First-principles data

Q: What does scalar-relativistic Hartree-Fock give for an isolated neutral Fe–Zr atom pair (collision: head-on, energy: CM frame, electronic state: lowest found) (remark: not checked against measurements)?
A: The r<sub>min</sub>(E = 10 eV) is 1.560 Å, the r<sub>min</sub>(E = 30 eV) is 1.259 Å, the r<sub>min</sub>(E = 100 eV) is 1.003 Å, the r<sub>min</sub>(E = 300 eV) is 0.797 Å, the r<sub>min</sub>(E = 1000 eV) is 0.591 Å and the r<sub>min</sub>(E = 3000 eV) is 0.4104 Å.

Task: estimate the scalar-relativistic ωB97M-V result for an isolated neutral Br–Zr atom pair (collision: head-on, energy: CM frame, electronic state: lowest found) (remark: not checked against measurements).
Answer: r<sub>min</sub>(E = 1 eV) 1.870 Å, r<sub>min</sub>(E = 3 eV) 1.803 Å, r<sub>min</sub>(E = 10 eV) 1.651 Å, r<sub>min</sub>(E = 30 eV) 1.437 Å, r<sub>min</sub>(E = 100 eV) 1.149 Å and r<sub>min</sub>(E = 300 eV) 0.879 Å

Q: What does scalar-relativistic r2SCAN give for an isolated neutral Mn–Pt atom pair (collision: head-on, energy: CM frame, electronic state: lowest found) (remark: not checked against measurements)?
A: The r<sub>min</sub>(E = 300 eV) is 0.859 Å, the r<sub>min</sub>(E = 1000 eV) is 0.646 Å and the r<sub>min</sub>(E = 3000 eV) is 0.4674 Å.

Task: estimate the scalar-relativistic Hartree-Fock result for an isolated neutral C–Ta atom pair (collision: head-on, energy: CM frame, electronic state: lowest found) (remark: not checked against measurements).
Answer: r<sub>min</sub>(E = 300 eV) 0.639 Å, r<sub>min</sub>(E = 1000 eV) 0.4375 Å and r<sub>min</sub>(E = 3000 eV) 0.2902 Å

Task: estimate the scalar-relativistic LDA result for an isolated neutral In–Bi atom pair (collision: head-on, energy: CM frame, electronic state: lowest found) (remark: not checked against measurements).
Answer: r<sub>min</sub>(E = 300 eV) 1.035 Å, r<sub>min</sub>(E = 1000 eV) 0.776 Å and r<sub>min</sub>(E = 3000 eV) 0.570 Å

Task: estimate the scalar-relativistic LDA result for an isolated neutral Tc–Te atom pair (collision: head-on, energy: CM frame, electronic state: lowest found) (remark: not checked against measurements).
Answer: r<sub>min</sub>(E = 1 eV) 1.879 Å, r<sub>min</sub>(E = 3 eV) 1.818 Å, r<sub>min</sub>(E = 10 eV) 1.680 Å, r<sub>min</sub>(E = 30 eV) 1.488 Å, r<sub>min</sub>(E = 100 eV) 1.219 Å and r<sub>min</sub>(E = 300 eV) 0.960 Å

Q: What does scalar-relativistic PBE0 give for an isolated neutral Cu–Nb atom pair (collision: head-on, energy: CM frame, electronic state: lowest found) (remark: not checked against measurements)?
A: The r<sub>min</sub>(E = 1 eV) is 1.856 Å, the r<sub>min</sub>(E = 3 eV) is 1.727 Å, the r<sub>min</sub>(E = 10 eV) is 1.511 Å, the r<sub>min</sub>(E = 30 eV) is 1.284 Å, the r<sub>min</sub>(E = 100 eV) is 1.030 Å and the r<sub>min</sub>(E = 300 eV) is 0.809 Å.

Q: What does scalar-relativistic r2SCAN give for an isolated neutral P–Ge atom pair (collision: head-on, energy: CM frame, electronic state: lowest found) (remark: not checked against measurements)?
A: The r<sub>min</sub>(E = 1 eV) is 1.609 Å, the r<sub>min</sub>(E = 3 eV) is 1.545 Å, the r<sub>min</sub>(E = 10 eV) is 1.405 Å, the r<sub>min</sub>(E = 30 eV) is 1.202 Å, the r<sub>min</sub>(E = 100 eV) is 0.927 Å and the r<sub>min</sub>(E = 300 eV) is 0.702 Å.

Q: What does scalar-relativistic r2SCAN give for an isolated neutral Tc–Os atom pair (collision: head-on, energy: CM frame, electronic state: lowest found) (remark: not checked against measurements)?
A: The r<sub>min</sub>(E = 300 eV) is 0.948 Å, the r<sub>min</sub>(E = 1000 eV) is 0.722 Å and the r<sub>min</sub>(E = 3000 eV) is 0.530 Å.

Task: estimate the scalar-relativistic CCSD(T) result for an isolated neutral Zr–Lu atom pair (collision: head-on, energy: CM frame, electronic state: lowest found) (remark: not checked against measurements; less sure, as one determinant describes the pair poorly).
Answer: r<sub>min</sub>(E = 1 eV) 2.004 Å and r<sub>min</sub>(E = 3 eV) 1.877 Å

Task: estimate the scalar-relativistic PBE0 result for an isolated neutral Ti–Ge atom pair (collision: head-on, energy: CM frame, electronic state: lowest found) (remark: not checked against measurements).
Answer: r<sub>min</sub>(E = 1 eV) 1.810 Å, r<sub>min</sub>(E = 3 eV) 1.699 Å, r<sub>min</sub>(E = 10 eV) 1.507 Å, r<sub>min</sub>(E = 30 eV) 1.272 Å, r<sub>min</sub>(E = 100 eV) 1.004 Å and r<sub>min</sub>(E = 300 eV) 0.757 Å

Q: What does scalar-relativistic LDA give for an isolated neutral Ca–Pd atom pair (collision: head-on, energy: CM frame, electronic state: lowest found) (remark: not checked against measurements)?
A: The r<sub>min</sub>(E = 1 eV) is 1.658 Å, the r<sub>min</sub>(E = 3 eV) is 1.592 Å, the r<sub>min</sub>(E = 10 eV) is 1.453 Å, the r<sub>min</sub>(E = 30 eV) is 1.266 Å, the r<sub>min</sub>(E = 100 eV) is 1.022 Å and the r<sub>min</sub>(E = 300 eV) is 0.804 Å.

Task: estimate the scalar-relativistic CCSD(T) result for an isolated pair of neutral S and Pd atoms (lowest electronic state found, head-on collision, by centre-of-mass energy) (remark: not checked against measurements).
Answer: r<sub>min</sub>(E = 1 eV) 1.657 Å, r<sub>min</sub>(E = 3 eV) 1.586 Å, r<sub>min</sub>(E = 10 eV) 1.439 Å, r<sub>min</sub>(E = 30 eV) 1.244 Å, r<sub>min</sub>(E = 100 eV) 1.004 Å and r<sub>min</sub>(E = 300 eV) 0.790 Å

Q: What does scalar-relativistic CCSD(T) give for an isolated pair of neutral S and In atoms (lowest electronic state found, head-on collision, by centre-of-mass energy) (remark: not checked against measurements)?
A: The r<sub>min</sub>(E = 1000 eV) is 0.567 Å and the r<sub>min</sub>(E = 3000 eV) is 0.3843 Å.

Q: What does scalar-relativistic ωB97M-V give for an isolated neutral Zr–Ag atom pair (collision: head-on, energy: CM frame, electronic state: lowest found) (remark: not checked against measurements)?
A: The r<sub>min</sub>(E = 1 eV) is 2.090 Å, the r<sub>min</sub>(E = 3 eV) is 1.940 Å, the r<sub>min</sub>(E = 10 eV) is 1.691 Å, the r<sub>min</sub>(E = 30 eV) is 1.434 Å, the r<sub>min</sub>(E = 100 eV) is 1.154 Å and the r<sub>min</sub>(E = 300 eV) is 0.919 Å.

Q: What does scalar-relativistic PBE0 give for an isolated neutral Ni–Zn atom pair (collision: head-on, energy: CM frame, electronic state: lowest found) (remark: not checked against measurements)?
A: The r<sub>min</sub>(E = 1000 eV) is 0.538 Å and the r<sub>min</sub>(E = 3000 eV) is 0.3832 Å.

Q: What does scalar-relativistic PBE0 give for an isolated neutral Br–Ta atom pair (collision: head-on, energy: CM frame, electronic state: lowest found) (remark: not checked against measurements; lacks spin-orbit coupling, which matters here)?
A: The r<sub>min</sub>(E = 1 eV) is 1.849 Å, the r<sub>min</sub>(E = 3 eV) is 1.781 Å, the r<sub>min</sub>(E = 10 eV) is 1.635 Å, the r<sub>min</sub>(E = 30 eV) is 1.432 Å and the r<sub>min</sub>(E = 100 eV) is 1.164 Å.

Q: What does scalar-relativistic Hartree-Fock give for an isolated neutral Be–Rh atom pair (collision: head-on, energy: CM frame, electronic state: lowest found) (remark: not checked against measurements)?
A: The r<sub>min</sub>(E = 3 eV) is 1.450 Å, the r<sub>min</sub>(E = 10 eV) is 1.230 Å, the r<sub>min</sub>(E = 30 eV) is 1.001 Å, the r<sub>min</sub>(E = 100 eV) is 0.757 Å, the r<sub>min</sub>(E = 300 eV) is 0.545 Å and the r<sub>min</sub>(E = 1000 eV) is 0.3564 Å.

Q: What does scalar-relativistic LDA give for an isolated neutral Li–Re atom pair (collision: head-on, energy: CM frame, electronic state: lowest found) (remark: not checked against measurements)?
A: The r<sub>min</sub>(E = 300 eV) is 0.533 Å, the r<sub>min</sub>(E = 1000 eV) is 0.3498 Å and the r<sub>min</sub>(E = 3000 eV) is 0.2198 Å.

Q: What does scalar-relativistic PBE0 give for an isolated neutral Kr–Cs atom pair (collision: head-on, energy: CM frame, electronic state: lowest found) (remark: not checked against measurements)?
A: The r<sub>min</sub>(E = 1 eV) is 2.771 Å, the r<sub>min</sub>(E = 3 eV) is 2.427 Å, the r<sub>min</sub>(E = 10 eV) is 2.035 Å, the r<sub>min</sub>(E = 30 eV) is 1.668 Å, the r<sub>min</sub>(E = 100 eV) is 1.278 Å and the r<sub>min</sub>(E = 300 eV) is 0.965 Å.

Task: estimate the scalar-relativistic MP2 result for an isolated pair of neutral Na and Bi atoms (lowest electronic state found, head-on collision, by centre-of-mass energy) (remark: not checked against measurements; less sure, as one determinant describes the pair poorly).
Answer: r<sub>min</sub>(E = 300 eV) 0.799 Å

Q: What does scalar-relativistic MP2 give for an isolated pair of neutral Si and Zr atoms (lowest electronic state found, head-on collision, by centre-of-mass energy) (remark: not checked against measurements)?
A: The r<sub>min</sub>(E = 1 eV) is 1.769 Å, the r<sub>min</sub>(E = 3 eV) is 1.688 Å, the r<sub>min</sub>(E = 10 eV) is 1.517 Å, the r<sub>min</sub>(E = 30 eV) is 1.293 Å, the r<sub>min</sub>(E = 100 eV) is 1.022 Å and the r<sub>min</sub>(E = 300 eV) is 0.755 Å.

Q: What does scalar-relativistic PBE0 give for an isolated neutral Be–Pb atom pair (collision: head-on, energy: CM frame, electronic state: lowest found) (remark: not checked against measurements)?
A: The r<sub>min</sub>(E = 300 eV) is 0.622 Å, the r<sub>min</sub>(E = 1000 eV) is 0.4064 Å and the r<sub>min</sub>(E = 3000 eV) is 0.2597 Å.

Q: What does scalar-relativistic MP2 give for an isolated neutral Al–Fe atom pair (collision: head-on, energy: CM frame, electronic state: lowest found) (remark: not checked against measurements; less sure, as one determinant describes the pair poorly)?
A: The r<sub>min</sub>(E = 1 eV) is 1.848 Å, the r<sub>min</sub>(E = 3 eV) is 1.632 Å and the r<sub>min</sub>(E = 30 eV) is 1.129 Å.